DFT (r2SCAN) predicts that a (11-1)-oriented Fe3NbO6 surface [Cc] (remark: may be polar) has a surface energy γ of 1.08 J/m^2.
DFT (r2SCAN) gives the (01-15) surface of NbCr4C3 [R-3m] a surface energy γ of 2.06 J/m^2.
As measured, SiC (phase not stated) has a mean surface energy of 2.8 J/m² (ceramic). DFT (r2SCAN) gives the (11-21) surface of 8H-SiC [P63mc] (remark: may be polar) a surface energy γ of 3.39 J/m^2.
DFT (r2SCAN) predicts that a (11-1)-oriented Ti2B2O7 surface [C2/m] has a surface energy γ of 0.52 J/m^2.
DFT (r2SCAN) predicts that the (102) surface of CrMnFeC [Pna21] has a surface energy γ of 2.29 J/m^2.
DFT (r2SCAN) gives a (0001)-oriented Nb3Mn3AlSi2 surface [P-62m] a surface energy γ of 2.25 J/m^2.
DFT (r2SCAN) predicts that a (101)-oriented Ta3Si surface [P4_2/n] has a surface energy γ of 2.85 J/m^2.
DFT (r2SCAN) gives a (111)-oriented FeAl2Ge surface [P4_2/mnm] a surface energy γ of 1.16 J/m^2.
DFT (r2SCAN) gives the (11-20) surface of K4CdAsP [R3m] a surface energy γ of 0.30 J/m^2.
DFT (r2SCAN) gives a (010)-oriented Tl2W2O7 surface [P2_1/c] a surface energy γ of 0.17 J/m^2.
DFT (r2SCAN) predicts that a (100)-oriented Li4Mn4CN2S surface [Pnc2] has a surface energy γ of 0.57 J/m^2.
r2SCAN+rVV10 predicts that a (111)-oriented BaY2S4 surface [P-4m2] has a surface energy γ of 0.74 J/m^2.
DFT (r2SCAN) gives a (10-13)-oriented HfNbMn3Ga surface [P6_3mc] a surface energy γ of 2.18 J/m^2.
DFT (r2SCAN) predicts that a (001)-oriented WMn5Al2 surface [P4/mmm] has a surface energy γ of 1.71 J/m^2.
DFT (r2SCAN) gives a (20-1)-oriented Ca2TiReO6 surface [P2_1/c] a surface energy γ of 1.51 J/m^2.
DFT (r2SCAN) predicts that the (113) surface of Ca2CuNiN2 [P42/mnm] has a surface energy γ of 1.36 J/m^2.